Calculated properties

We ran DFT-r2SCAN on rhombohedral ScSnS3 [R-3] and found that its effective electron mass m_n* in the direction of lowest mass is 0.50 m_0, its m*_e along the heaviest axis is 16.12 m_0, its CB to CB+1 separation ΔE at the CBM k-point is 1.13 eV, its minimum CB to CB+1 separation ΔE_min around the CBM is 0.94 eV, its abs(E_c↑ − E_c↓) is 0.00 eV and its lowest hole effective mass in any crystal direction is 0.46 m_0.